{"compound": "orthorhombic Ag2In4BiSbTe4", "space_group": "C222, orthorhombic", "method": "DFT-HSE06", "remark": "doubtful: it includes the strain energy of another functional's geometry", "mixing energy relative to AgIn2SbTe2 and AgIn2BiTe2 in the I-4m2 structure [meV per atom]": 2.119}